Calculations on an In atom (bonded to 5 O at 2.07 to 2.19 Å) in amorphous InGaZnO_x (In/Ga/Zn molar ratio 1/1/4) (defect-free, quenched sample 5) with HSE06 on r²SCAN geometries (remark: such values missed their lab check, which had only other elements; a learned potential made the glass) yield a ¹¹⁵In NMR quadrupolar coupling parameter C_Q of 101 MHz.
Calculations on the Ti(CH3)Cl3···H2O2 precursor complex on the gas-phase protolysis pathway to Ti(OOH)Cl3 + CH4 (singlet) with ωB97X-D3(BJ) yield a d(H–C) for the bond formed by the reaction of 3.54 Å and a H-C MBO (bond formed on reaction) of 0.00.
With DFT-HSE06, we obtain for the (C_Si + C_Si) complex in beta-trisilicon tetranitride (net spin 1 μB at charge +1 and 0 μB at charge 0, in a metastable form at charge 0) (remark: the pair isn't bound at some charges; such barriers missed their lab check, and real ones can be far lower) a classical hole capture barrier at charge 0 from the configuration coordinate diagram of 0.07 eV and an Eb (Marcus), hole capture, q = 0 of 0.05 eV.
With r²SCAN+rVV10//rev-vdW-DF2, we obtain for the reaction Ir(EtCp)(chd)* → Ir(cyclo[C(CHCH3)CHCHCHCH])(chd)* + H* on Ir(211) precovered with 1.6 (EtCp) per nm² (1.82 nm² cell, chd: 1,3-cyclohexadiene) (remark: the same calculation in rev-vdW-DF2 missed its lab check on clean surfaces' barriers; it binds differently on the clean surface; the clean surface's value is doubtful) a transition-state energy relative to that on the clean surface, both referenced to the gas phase of 2.52 eV.
Calculations on a V monomer on bare GaN(10-10) with transition-state theory on r²SCAN+rVV10 (remark: this method missed its lab check on barriers; a lower site may have been missed; the adatom is metastable, as it's lower once it enters or rearranges the surface; assumes that the spin changes freely along the path; functionals disagree on its spin) yield a hopping rate per path in the easiest direction at 25 °C of 1500 s⁻¹, a hopping rate per path in the easiest direction at 100 °C of 140000 s⁻¹, a hopping rate per path in the easiest direction at 250 °C of 2.4e+07 s⁻¹ and a hopping rate per path in the easiest direction at 400 °C of 4.1e+08 s⁻¹.
Calculations on the reaction NMe2* → MeN=CH2* + H* (ligand's decomposition on a metal; following HNMe2 → NMe2* + H) on uncovered W(110) surface (1.13 nm² cell) with transition-state theory on rev-vdW-DF2//r²SCAN+rVV10 yield a log10 of the rate constant in s⁻¹ at 100 °C of 7.7, a log10 of the rate constant in s⁻¹ at 200 °C of 8.8, a log10 of the rate constant in s⁻¹ at 300 °C of 9.5 and a log10 of the rate constant in s⁻¹ at 400 °C of 10.0.
Calculations on the intermediate in the aqueous cleavage of the Si-H bond of Si(OSiH3)2(SiH3)-H (a cluster model of silicon's native oxide) by NH2O⁻ (3 further explicit waters, etchant at 1 mol/L, associative path; at this point: adduct) with ωB97M-V/SMD//B3LYP-D4 yield a Wiberg bond order (WBO) of the silicon–hydrogen bond to the leaving group of 0.83, an IAO-derived charge of the silicon center of 1.21 e and an IAO-derived partial atomic charge on the H being displaced of -0.23 e.
With r²SCAN+rVV10//rev-vdW-DF2, we obtain for AlCl3 on CO-covered, Al-terminated RuAl(100) (CO coverage 11.2 nm⁻²) (1.07 nm² cell) (remark: the same calculation in rev-vdW-DF2 missed its lab check on clean surfaces; it may split as it lands; it binds differently on the clean surface) a change in E_ads with respect to the pristine surface (positive = less strongly bound) of 2.32 eV.